DFT results

intermetallic Fe2Co7Ni [P3m1, trigonal]
functional: GGA-PBE
E_form: 0.04 eV per atom

magnesium tin oxide (MgSn2O5) [Cmcm, orthorhombic], +2% uniaxial strain along [010]
functional: GGA-PBEsol
lattice constant a: 3.913 Å
b lattice parameter: 10.56 Å
unit cell dimension c: 10.19 Å
theoretical density: 5.393 g/cm³
average nearest-neighbor distance ⟨dNN⟩: 2.029 Å
minimum distance from O to its nearest neighbors: 1.993 Å